Computed values

## amorphous HfO2/amorphous SiO2 heterostructure, Hf atom (bonded to 5 O at 1.95 to 2.16 Å and 1 H at 2.04 Å; bonded to the added H; 0.6 Å into the amorphous HfO2 from the interface) at an O vacancy with added H (charge -1; 1.5 Å into the amorphous HfO2 from the interface) in a stack
r²SCAN ΔSCF on HSE06 geometries results
remark: atoms' shifts narrowly missed their lab check; one small model of the interface; the frozen core made Hf's shifts 21% too large in test molecules
Hf 4f core-level shift with respect to the mean binding energy in the interior of a-HfO2 without the defect: -0.22 eV